Computed values

Hf3Te2 [I4/mmm], (001) surface, ending in Te over Hf by r2SCAN+rVV10 -> cleavage energy 28.7 meV/Å², tensile surface stress averaged over directions 0.0 N/m
trigonal InS₃Si [P-31m, trigonal], (0001) surface, 3 S termination above Si by r2SCAN+rVV10 -> cleavage energy 16.9 meV/Å², tensile surface stress averaged over directions 0.0 N/m
monoclinic palladous nitrate (Pd(NO₃)₂) [P2₁/c, monoclinic], (100) surface, a half layer of O termination above O by r2SCAN+rVV10 -> cleavage energy 24.9 meV/Å², tensile surface stress averaged over directions 0.3 N/m
Gd(NO3)(OH)2 [P21], (001) surface, ending in O (out of NO2) over NO (out of NO2) and O by r2SCAN+rVV10 -> cleavage energy 52.5 meV/Å², filled surface states above valence top 0.40 eV, tensile surface stress averaged over directions 0.3 N/m